Computed values

compound & symmetry & theory & remark & mixing enthalpy with respect to C2/m BaLa2Cl8 and C2/m BaBi2Cl8 [meV/atom] \\
\hline
BaLaBiCl8 & C2, No. 5 & DFT (PBEsol) & doubtful: the cell and its end members may not have kept one structure & 1.491 \\